one substitutional Ir at a first-layer Ti site on Si/Ti-terminated TiSi2(131) (C54 structure), unit cell with a < b < c; rev-vdW-DF2 (remark: this method missed its lab check on pure metals); substitution energy of Ir for Ti relative to bulk Ir and bulk Ti: -0.68 eV; seg. energy (ref. like site at depth 4.6 Å, negative favors this site): -1.21 eV